Simulation summary

| formula | space group | system | measured | functional | result |
|---|---|---|---|---|---|
| KBr3 | R-3m | - | - | the Bethe-Salpeter equation (on r2SCAN's bands) | S_1 exciton binding energy (BSE) 1.912 eV; first bright exciton energy above S_1 1209 meV; energy of the lowest singlet exciton relative to the lowest triplet 548.2 meV |
| Li6AgSi2 | P-3m1 | - | - | r²SCAN | volume per atom 14.8 A^3/atom |
| Y4MgRh6Ge6 | Im-3m | - | - | r²SCAN | mass density 7.76 g/cm^3; energy relative to competing phases -9 meV/atom; cohesive energy 5.32 eV per atom; N(E_F) 0.34 per eV per atom |
| SrLaTcH6 | P3m1 | - | - | r²SCAN | calculated minimum direct band gap 1.28 eV |
| RaSe | Cmcm | - | - | r2SCAN+rVV10 | formation energy per atom -2.15 eV per atom |
| Rb2NaRhF6 | Fm-3m | - | - | r2SCAN+rVV10 | formation energy per atom -2.69 eV per atom |
| NaBaAlH6 | F-43m | - | - | DD-r2SCANH with spin-orbit coupling | calculated energy band gap 4.99 eV |
| Th2Al | I4/mcm | - | - | r²SCAN | magnetization M 0.00 μ_B/atom |
| Na3H(OH)2 | Cm | - | - | r²SCAN | mass density 2.00 g/cm^3; cohesive energy 3.12 eV per atom |
| ThRuBi | F-43m | - | - | r²SCAN | maximum local magnetic moment 0.34 Bohr magnetons; volume magnetization μ_0M 0.11 T; magnitude of the spin polarisation of the Fermi-level density of states 49 %; energy gain of the FM state over the most stable alternative spin configuration 11 meV per magnetic atom |
| LiScS2 | R-3m | - | - | r²SCAN | magnetization M 0.00 μ_B/atom |
| double perovskite Ca3WO6 | - | - | - | r²SCAN | calculated minimum direct band gap 3.86 eV |
| CsSbO2 | Pbcm | - | - | the Bethe-Salpeter equation (on r2SCAN's bands) | S_1 exciton binding energy (BSE) 1.263 eV; first bright exciton energy above S_1 0.000 meV; splitting between the lowest singlet and the first non-dark singlet 0.000 meV; first bright exciton's total oscillator strength 1.52 per nm³; lowest bright exciton oscillator strength for optimally polarised light 4.5 per nm³; energy of the lowest singlet exciton relative to the lowest triplet 439.0 meV |
| NaAuSb | P6_3/mmc | - | - | r²SCAN | mass density 7.54 g/cm^3; energy relative to competing phases 87 meV/atom; N(E_F) 0.52 per eV per atom |
| CaCd2TeO6 | P2_1/c | - | - | r²SCAN | volume per atom 12.7 A^3/atom |
| Li2SrTl | Fm-3m | - | - | GGA-PBE | magnetization M 0.00 μ_B/atom |
| Li2PbBi2 | I4mm | - | - | r2SCAN+rVV10 | mass density 8.66 g/cm^3; cohesive energy 2.54 eV per atom; N(E_F) 0.34 per eV per atom |
| Sb4Br3 | P-3 | - | - | r2SCAN+D4, averaged at 300 K | ⟨m_h*⟩ 0.55 m_0 |
| Li3Pd2Pt | P-6m2 | wavelength: 633, thickness: 10 | - | r²SCAN | metric chroma (C*) 2; fraction of incident solar radiation absorbed by a flat surface 37 %; visible light transmittance of a 10 nm thick film 50 %; width of the energy window where the principal components of Re ε differ in sign 1.46 eV |
| Cs3As5O9 | P31m | - | - | r2SCAN+rVV10 | formation energy per atom -1.57 eV per atom |
| Zr5Si3 | I4/mcm | - | Zr5Si3 (P63/mcm): density = 6.04 g/cm³ (X-ray) | r²SCAN | mass density 5.91 g/cm^3; energy relative to competing phases 68 meV/atom; cohesive energy 6.13 eV per atom; N(E_F) 0.49 per eV per atom |
| Ag4O | P-43m | - | - | GGA-PBEsol | phonon-limited electrical resistivity at room temperature in the lowest-resistivity direction 49.32 micro-ohm cm; resistivity anisotropy ρ_max/ρ_min 1.00; electrical resistivity of a square nanowire 8 nm wide at room temperature 133.9 micro-ohm cm |
| YNiP | P6_3/mmc | - | - | r2SCAN, from the optical spectrum | Drude plasma frequency 3.92 eV |
| zinc-blende SnSb | - | - | - | r2SCAN+rVV10 | width of the energy window where the principal components of Re ε differ in sign 0.00 eV; metric chroma (C*) 10; CIE L* 69; red–green coordinate a* -2; CIE b* -10; lowest plasma energy E_p over electric-field directions 4.23 eV |